Crystal & Case & Method & Remark & ¹⁷O quadrupolar coupling constant C_Q [MHz] \\
\hline
a-InGaZnO$_4$ (low density, 5.53 g/cc) & O atom (bonded to 1 In, 1 Ga and 1 Zn; to 1 In, 1 Ga and 2 Zn without the defect; 2.83 Å from the defect) at an O vacancy holding one H (charge +1; as H on metal; the missing O was bonded to 1 In and 2 Zn; nearest metals Zn at 1.5 Å, Zn at 1.6 Å, In at 2.5 Å, Ga at 2.9 Å and Zn at 3.4 Å) & HSE06 on r2SCAN geometries & such values missed their lab check; a learned potential made the glass; the sign means little, as η is near 1 & 3.43 \\